1. Mn3Cu3Sn2 (space group Amm2): AM05 DOS within ~0.4 eV of E_F 0.745 states/eV per atom, spin polarization near the Fermi level -19.04 %, maximum site-projected spin moment 2.798 Bohr magnetons
2. W2MoN3 (space group No. 156), Zr_W defect (site 1 of 4), dopant: Zr, 6.25%: RPBE DOS within ~0.4 eV of E_F 0.662 states/eV per atom
3. ordered Zr0.4Ti0.6N (space group No. 12), Ti_Zr⁰ defect, 30-atom supercell: r²SCAN+rVV10 DOS within ~0.4 eV of E_F 0.407 states/eV per atom
4. GaAlNAs (space group No. 156), V_Ga⁰ defect, 36-atom supercell: LDA DOS within ~0.4 eV of E_F 0.181 states/eV per atom